First-principles data

Q: What does SevenNet-0 (machine-learned potential) give for Zn2CuAg in Imma?
A: The E_form is -0.04 eV atom⁻¹.

Q: What does DFT-r2SCAN give for a bromine substitutional on carbon in MAX-phase Ti2GaC (1 in every 8 substituted) (remark: doubtful)?
A: The substitution energy is 3.89 eV.

Task: estimate the DFT-HSE06 result for a sulfur substitutional on oxygen (next to 1 Ti and 3 Zn) in ordered inverse spinel dizinc titanate (1 in every 16 substituted).
Answer: lattice parameter a 6.120 angstrom, unit-cell parameter c 8.433 angstrom, avg. dopant–NN distance (4 neighbors) 2.296 angstrom and relative change in volume per atom 4.268 %

Task: estimate the DFT (LDA) result for Ni6Cu3Sn2Sb in P-3m1 (remark: doubtful: it includes the strain energy of another functional's geometry).
Answer: E_form -0.16 eV atom⁻¹

Task: estimate the DFT-PBEsol result for Ta substituting for Y in Mg3Y3Ir2Zn in P31m (1 in 9).
Answer: mean density of states in a window of roughly ±0.4 eV centred on EF 0.663 states/eV per atom

Task: estimate the DFT-r2SCAN result for a neutral Al-on-Sb antisite in In3AlAs3Sb in Pmm2 (32-atom cell) (remark: doubtful: the moment doesn't fit the electron count, so bands are partly filled on this k-mesh).
Answer: total magnetic moment per cell 1.516 μ_B and largest on-site spin moment 0.234 μ_B

Task: estimate the WC result for Be2SnPbPAs3 in P1, #1 (remark: doubtful: the gap is so narrow that the bands may be crossed or inverted).
Answer: calculated band gap Eg 0.05 eV

Q: What does DFT-PBEsol give for ordered In0.4Al0.6P in C2, #5?
A: The lowest Γ-point phonon frequency excluding acoustic modes (imaginary reported as negative) is 85.32 1/cm.

Q: What does DFT-r2SCAN give for a free-standing 2D crystal of ordered BiSbS1.5Te1.5?
A: The ionization potential (IP) is 5.24 eV.

Q: What does DFT-r2SCAN give for MgTaN2 in I4_1/amd, #141?
A: The mean density of states in a window of roughly ±0.4 eV centred on EF is 0.190 states/eV per atom.

Q: What does optB88-vdW give for a neutral Ag vacancy (site 1 of 2) in Ag2SnAsSe4 in P1 (32-atom cell) (remark: doubtful: the cells may differ in a second way, such as a distortion that only some of them made, so their differences needn't come from the stated change)?
A: The mean density of states in a window of roughly ±0.4 eV centred on EF is 0.315 states/eV per atom.

Q: What does DFT-PBEsol give for Ir substituting for Pt (site 1 of 5) in WPt14Pd in P4/mmm (1 in 28)?
A: The mean density of states in a window of roughly ±0.4 eV centred on EF is 1.174 states/eV per atom.